{"compound": "Ge-Ge bond oxidation of Ge(GeH3)2(OH)-GeH3 (germanium cluster model) by peracetic acid with HF in aqueous solution", "system": "3 additional explicit water molecules, 1 M preassociated etchant, stepwise oxidation", "method": "r2SCAN-D4/SMD//B3LYP-D4", "remark": "this method missed its lab check", "free energy of the pre-reaction complex with respect to the isolated reactants at 25 °C [kJ/mol]": 10.2, "ΔG(separated reactants → intermediate adduct) at 25 °C [kJ/mol]": 24.0, "relative Gibbs energy of transition state 2 (separated reactants = 0), formation of 2 Ge–O bonds, cleavage of Ge–Ge and O–O, 25 °C [kJ/mol]": 62.8, "relative Gibbs energy of the post-reaction complex (25 °C, separated reactants as zero) [kJ/mol]": -352.2}
{"compound": "hydrolysis of the Si–N bond in the silicon nitride cluster model Si(NH2)3-NH2 by water in aqueous solution", "system": "no extra explicit waters, [etchant] = 1 mol/L, by an associative mechanism", "method": "ωB97M-V/SMD//B3LYP-D4", "remark": "this method missed its lab check", "free energy of the pre-reaction complex with respect to the isolated reactants at 25 °C [kJ/mol]": 5.2, "Gibbs free energy of the first transition state (Si-O bond formation and H transfer) relative to the separated reactants at 25 °C [kJ/mol]": 97.3, "ΔG(separated reactants → intermediate adduct) at 25 °C [kJ/mol]": -0.2, "Gibbs energy at 25 °C of the second transition state, where the silicon–nitrogen bond breaks, referenced to infinitely separated reactants [kJ/mol]": 0.7, "relative Gibbs energy of the post-reaction complex (25 °C, separated reactants as zero) [kJ/mol]": -39.6}
{"compound": "aqueous-phase Ge-O bond scission by HF in the SiGe oxide model cluster Ge(OH)3-OSiH3", "system": "cluster-continuum, 1 added explicit waters, etchant at 1 M, addition–elimination via an adduct", "method": "r2SCAN-D4/SMD//B3LYP-D4", "remark": "this method missed its lab check", "free energy of the pre-reaction complex with respect to the isolated reactants at 25 °C [kJ/mol]": 17.1, "first transition-state Gibbs energy referenced to infinitely separated reactants (germanium–fluorine bond formation and 2 hydrogen transfers, 25 °C) [kJ/mol]": 35.2, "G_rel of the 2nd TS (2 H transfers, T = 25 °C, zero at isolated reactants) [kJ/mol]": 26.7, "ΔG(IM2) relative to isolated reactants (adduct, T = 25 °C) [kJ/mol]": 14.3, "ΔG(TS3, Ge–O cleavage) vs. separated reactants at 25 °C [kJ/mol]": 22.5, "relative Gibbs energy of the post-reaction complex (25 °C, separated reactants as zero) [kJ/mol]": 13.6}
{"compound": "Ge–Si oxidation by H2SO5(aq) in SiGe modeled as the GeH(SiH3)(OH)-SiH3 cluster", "system": "3 additional explicit water molecules, 1 M preassociated etchant, single-step oxidation", "method": "PBE0-D3(BJ)/SMD//B3LYP-D4", "remark": "this method missed its lab check", "free energy of the pre-reaction complex with respect to the isolated reactants at 25 °C [kJ/mol]": 8.4, "activation Gibbs energy ΔG‡ with respect to separated reactants, Ge–O and Si–O bonds forming, Ge–Si and O–O bonds breaking, 3 H transfers, 25 °C [kJ/mol]": 73.2, "relative Gibbs energy of the post-reaction complex (25 °C, separated reactants as zero) [kJ/mol]": -435.3}
{"compound": "neutral Si–N bond hydrolysis in SiF3–NHBH2 (SiBN cluster model) in water", "system": "associative pathway in pure water, 3 extra explicit H2O", "method": "r2SCAN-D4/SMD//B3LYP-D4", "remark": "this method missed its lab check", "free energy of the pre-reaction complex with respect to the isolated reactants at 25 °C [kJ/mol]": 20.0, "ΔG for forming the first intermediate, an adduct, from the separate reactants at 25 °C [kJ/mol]": -2.3, "G_rel of the 2nd TS (3 H transfers, T = 25 °C, zero at isolated reactants) [kJ/mol]": 38.9, "ΔG(IM2) relative to isolated reactants (adduct, T = 25 °C) [kJ/mol]": 11.7, "relative Gibbs energy of the post-reaction complex (25 °C, separated reactants as zero) [kJ/mol]": -37.1}
{"compound": "HF2⁻-induced splitting of NbO(OH)2-ONbO(OH)2 (Nb2O5 model cluster) at its Nb–O bond under aqueous conditions", "system": "3 additional explicit H₂O, etchant at 1 mol L⁻¹, path starting with binding of the new group at the metal center", "method": "ωB97M-V/C-PCM//B3LYP-D4", "remark": "this method missed its lab check; includes the metal's uptake of water; the metal may hold too few waters; forms with a further bridge, which can be much lower, were left out", "free energy of the pre-reaction complex with respect to the isolated reactants at 25 °C [kJ/mol]": -48.5, "ΔG‡(TS2) with respect to the separated reactants for Nb–F bond formation at 25 °C [kJ/mol]": -80.4, "Gibbs free energy change at 25 °C from the separated reactants to the second intermediate, with the bond intact and a new non-water ligand on the metal center [kJ/mol]": -149.1, "relative Gibbs energy of the post-reaction complex (25 °C, separated reactants as zero) [kJ/mol]": -126.5}
{"compound": "aqueous oxidation of the Si-P bond of SiH2(OH)-PH2 (a cluster model of phosphorus-doped silicon) by ClO⁻", "system": "3 extra explicit H2O, [etchant] = 1 M, multistep oxidation pathway", "method": "DLPNO-CCSD(T)/CBS//B3LYP-D4 plus ωB97M-V/SMD solvation", "remark": "this method missed its lab check", "free energy of the pre-reaction complex with respect to the isolated reactants at 25 °C [kJ/mol]": 15.3, "activation free energy from the separated reactants to the first transition state (Si–O bond formation) at 25 °C [kJ/mol]": 36.8, "ΔG(separated reactants → intermediate adduct) at 25 °C [kJ/mol]": 26.3, "relative Gibbs free energy of transition state 2 vs. separated reactants, P–O bond forming, Si–P and O–Cl bonds breaking, at 25 °C [kJ/mol]": 43.1, "relative Gibbs energy of the post-reaction complex (25 °C, separated reactants as zero) [kJ/mol]": -382.2}
{"compound": "HF2⁻-induced splitting of Ge(OGeH3)(OH)2-OGeH3 (GeO2 model cluster) at its Ge–O bond under aqueous conditions", "system": "extra explicit waters: 3, etchant: 1 M, mechanism: associative", "method": "LC-ωPBE-D3(BJ)/SMD//B3LYP-D4", "remark": "this method missed its lab check", "free energy of the pre-reaction complex with respect to the isolated reactants at 25 °C [kJ/mol]": 22.5, "activation free energy from the separated reactants to the first transition state (Ge–F bond formation) at 25 °C [kJ/mol]": 39.4, "ΔG for forming the first intermediate, an adduct, from the separate reactants at 25 °C [kJ/mol]": 17.8, "G_rel of the 2nd TS (H transfer, 25 °C, reference: reactants at infinite separation) [kJ/mol]": 33.6, "ΔG(IM2) relative to isolated reactants (adduct, T = 25 °C) [kJ/mol]": 22.0, "ΔG(TS3, Ge–O cleavage) vs. separated reactants at 25 °C [kJ/mol]": 37.9}
{"compound": "the aqueous cleavage of the B-N bond of B(NH2)(OH)-NHB(NH2)2 (a cluster model of boron nitride) by HF", "system": "3 further explicit waters, etchant at 1 mol/L, associative path", "method": "DLPNO-CCSD(T)/CBS//B3LYP-D4 plus ωB97M-V/SMD solvation", "remark": "this method missed its lab check", "free energy of the pre-reaction complex with respect to the isolated reactants at 25 °C [kJ/mol]": 14.8, "activation free energy from the separated reactants to the first transition state (B–F bond formation) at 25 °C [kJ/mol]": 41.6, "ΔG for forming the first intermediate, an adduct, from the separate reactants at 25 °C [kJ/mol]": -14.5, "ΔG(IM2) relative to isolated reactants (adduct, T = 25 °C) [kJ/mol]": 18.2, "G_rel of the 3rd intermediate (adduct, T = 25 °C, zero at isolated reactants) [kJ/mol]": 3.6, "TS4 Gibbs energy ΔG referenced to the separate reactants at 25 °C (B–N bond rupture) [kJ/mol]": 26.9}
{"compound": "OH⁻-induced splitting of Cd(OH)(H2O)2-SH (CdS model cluster) at its Cd–S bond under aqueous conditions", "system": "with 3 extra water molecules treated explicitly, 1 mol L⁻¹ etchant, via hydrolysis", "method": "PBE0-D3(BJ)/SMD//B3LYP-D4", "remark": "this method missed its lab check; includes the metal's uptake of water; the metal may hold too few waters", "free energy of the pre-reaction complex with respect to the isolated reactants at 25 °C [kJ/mol]": -19.8, "Gibbs energy at 25 °C of the activated complex (forming Cd···O, breaking Cd···S) minus that of the isolated reactants [kJ/mol]": 42.0, "relative Gibbs energy of the post-reaction complex (25 °C, separated reactants as zero) [kJ/mol]": 35.9}
{"compound": "HF attack, with H3O⁺, on the Si-Si bond of Si(OH)2-Si in water, at an edge site of a ten-atom Si cluster capped with H that models a Si(100) surface", "system": "3 additional explicit water molecules, 1 M preassociated etchant, associative pathway", "method": "LC-ωPBE-D3(BJ)/SMD//B3LYP-D4", "remark": "this method missed its lab check", "free energy of the pre-reaction complex with respect to the isolated reactants at 25 °C [kJ/mol]": 24.2, "first transition-state Gibbs energy referenced to infinitely separated reactants (silicon–fluorine bond formation and 2 hydrogen transfers, 25 °C) [kJ/mol]": 81.1, "ΔG(separated reactants → intermediate adduct) at 25 °C [kJ/mol]": 77.5, "free energy of the second transition state (Si–Si bond breaking, 3 hydrogen transfers) with respect to the isolated reactants at 25 °C [kJ/mol]": 105.4, "relative Gibbs energy of the post-reaction complex (25 °C, separated reactants as zero) [kJ/mol]": -66.2}
{"compound": "wet-etch reaction in which aqueous HF2⁻ breaks the Ge-Ge bond of germanium modeled as a Ge(GeH3)(OH)F-GeH3 cluster", "system": "extra explicit waters: 3, etchant: 1 M, mechanism: associative", "method": "ωB97M-V/SMD//B3LYP-D4", "remark": "this method missed its lab check", "free energy of the pre-reaction complex with respect to the isolated reactants at 25 °C [kJ/mol]": 16.8, "ΔG for forming the first intermediate, an adduct, from the separate reactants at 25 °C [kJ/mol]": 19.8, "G(INT2) − G(separated reactants) at 25 °C (bond broken, new group on the center) [kJ/mol]": 114.4, "ΔG(separated reactants → H-transfer TS3) at 25 °C [kJ/mol]": 124.6, "relative Gibbs energy of the post-reaction complex (25 °C, separated reactants as zero) [kJ/mol]": -10.2}